Computed values

BeMgGeTe₄ [I-4] / HSE / lowest ω_opt(Γ) (< 0 if imaginary) 58.41 cm⁻¹
Cd6S5Te [Cm] / GGA-PBEsol / lowest ω_opt(Γ) (< 0 if imaginary) 26.54 cm⁻¹